r²SCAN+rVV10 gives one CH$_4$ molecule on unsupported graphene containing a single-hexagon pore of six vacant sites (remark: r2SCAN+rVV10 missed its lab check on the few such cases measured; one such state, which may not be the lowest) an energy relative to the free gas, dissociated and chemisorbed of -8.18 eV.